First-principles data

Q: What does DFT-r2SCAN give for the Na2SeO4 (010) surface (Fddd) (12.9 Å thick)?
A: The surface energy per unit area is 0.44 J m⁻².

Task: estimate the DFT-PBE result for a substitutional Ga impurity at the Ge site in Mg2GeSiO6 (R3) (site fraction 1/4).
Answer: cell spin magnetic moment 1 μB and highest spin magnetic moment among all atomic sites 0.105 μB

Task: estimate the RPBE result for the HfPtS2Se2 (110) surface (Imm2) (5.3 Å thick).
Answer: E_vac − E_VBM 5.51 eV

Q: What does DFT-PBE give for a substitutional Li impurity at the Mg site in MgHfB4 (Pmmm) (site fraction 1/4) (remark: doubtful: it includes the strain energy of another functional's geometry)?
A: The energy of substitution is 0.17 eV.

Task: estimate the DFT-PBEsol result for the MnFe2 (001) surface (Fmmm) (17.8 Å thick).
Answer: average nearest-neighbor distance 2.387 Å, z_max − z_min of the slab's atomic positions 15.76 Å and minimum nearest-neighbour distance 2.378 Å

Task: estimate the DFT-PBEsol result for a neutral Bi monovacancy in BaSrBiCl (P4/mmm) (cell size N_atoms = 32).
Answer: mean outward NN displacement Δr around the defect -0.006 Å and largest host-atom relaxation distance 0.048 Å

Q: What does DFT-PBE give for the GaAlB2N4 (11-20) surface (P3m1) (7.2 Å thick)?
A: The average nearest-neighbor distance is 1.604 Å, the z_max − z_min of the slab's atomic positions is 6.115 Å and the minimum nearest-neighbour distance is 1.433 Å.

Q: What does SevenNet-l3i5 (machine-learned potential) give for the AuCuIn (001) surface (Cmcm) (11.3 Å thick)?
A: The surface energy per unit area is 0.74 J m⁻².

Task: estimate the WC result for a 2D sheet of HfSn2S3Se3 (remark: doubtful).
Answer: E_vac − E_VBM 6.08 eV

Task: estimate the DFT-r2SCAN result for the γ-CuBr (110) surface (F-43m) (6.1 Å thick).
Answer: E_vac − E_VBM 5.39 eV

Task: estimate the DFT-PBE result for neutral antisite Ti on the Pt sublattice in B19 TiPt (Pmma) (Ti-rich environment, 32 atoms per supercell).
Answer: formation enthalpy 0.03 eV

Task: estimate the PBE+D3 result for a neutral O monovacancy in α-LiAlO2 (cell size N_atoms = 28).
Answer: calculated widest DOS gap near the Fermi level E_F 4.182 eV and calculated E_gap (HOMO-LUMO) 4.182 eV

Task: estimate the PBE+D3(BJ) result for LaYGeI2 (R3m).
Answer: unit-cell parameter a 4.308 Å, c-axis length 31.73 Å, calculated density 5.413 g/cm3, average nearest-neighbor distance 3.056 Å and mean interlayer spacing ⟨d⟩ 10.58 Å

Task: estimate the r²SCAN+SOC result for the (111) surface of Ag (Fm-3m) (16.4 Å film).
Answer: density of states within about 0.2 eV of the Fermi energy 0.271 states/eV per atom

Task: estimate the DFT-PBEsol result for a neutral Au-on-S antisite (3-fold site) in Cs4Au6S5 (P31m) (30-atom cell).
Answer: mean outward NN displacement Δr around the defect -0.524 Å and largest host-atom relaxation distance 0.644 Å

Q: What does DFT-PBEsol give for the GaAlN2 (010) surface (Pmc21) (11.0 Å thick) (remark: doubtful: it includes the strain energy of another functional's geometry)?
A: The surface energy per unit area is 1.91 J m⁻².

Task: estimate the EAM (force field) result for the Fe4Ni (110) surface (I4/m) (13.5 Å thick).
Answer: surface energy per unit area 1.76 J m⁻²

Task: estimate the DFT-PBEsol result for a substitutional O impurity at the H site in fcc ScH2 (O doping level: 12.5%).
Answer: density of states within about 0.4 eV of the Fermi energy 0.325 states/eV per atom

Q: What does RPBE give for Sn3Si5 (R3m)?
A: The density of states within about 0.4 eV of the Fermi energy is 0.049 states/eV per atom.

Q: What does DFT (LDA) give for the TiSiO4 (100) surface (Cmmm) (12.5 Å thick)?
A: The surface energy per unit area is 1.08 J m⁻².

Task: estimate the DFT-PBE result for a substitutional Te impurity at the P site in InGaPAs (R3m) (site fraction 1/7).
Answer: unit-cell parameter a 4.189 Å, c-axis length 20.55 Å, mean dopant-site bond length (CN = 4) 2.832 Å and change in cell volume per atom 3.706 %

Task: estimate the r²SCAN+D3(BJ) result for VSeO4 (P21/c).
Answer: highest spin magnetic moment among all atomic sites 0.701 μB

Task: estimate the revPBE+D3(BJ) result for the Si2GeN4 (010) surface (P21/m) (7.4 Å thick) (remark: doubtful: it includes the strain energy of another functional's geometry).
Answer: surface energy per unit area 2.84 J m⁻²

Task: estimate the DFT-PBE result for BaSrHfTiO6 (Cm).
Answer: ΔE_f -3.19 eV per atom